Computed values

Task: estimate the r²SCAN result for Si-vacancy-assisted migration of Si-site B in nickel disilicide [Fm3̄m] (fluorite-type).
Answer: migration energy (E_m) for three-dimensional transport 1.60 eV

Q: What does r2SCAN with HSE06 band edges give for Zr_Al in Al₇BN₈ [Cm] (site 4b, x/a = 0.34, y/b = 0.24, z/c = 0.17)?
A: The ZPL (h⁺ capture at q = 0) is 3.77 eV, the reorganisation energy λ for hole capture by a centre of charge 0 is 0.92 eV, the average phonon energy for hole capture in charge state 0 is 85 meV, the Huang–Rhys factor (lower bound) for hole capture in the 0 charge state is 10.9, the crossing-point barrier for nonradiative multiphonon hole capture by the center in charge state 0 is 2.19 eV and the vertical emission energy for radiative hole capture by the 0 state is 2.85 eV.